Calculated properties

Task: estimate the r²SCAN+rVV10 result for thiophene adsorbed on bare Ge(100), with buckled dimers (p(2×2)) (coverage 0.78 per nm², intact).
Answer: shortest bond from adsorbate C to surface Ge 2.05 Å, largest change in C-C bond length on adsorption 0.117 Å and largest change in S-C bond length on adsorption 0.110 Å